Computed values

| Crystal | System | Method | Calculated VBM–CBM gap [eV] |
|---|---|---|---|
| V3Ga2 | thin (100)-oriented layer, thickness ≈ 10 Å | PBEsol | 0.00 |
| hexagonal zirconium monoxide | (10-11) surface, 10.4 Å slab | HSE06 | 0.00 |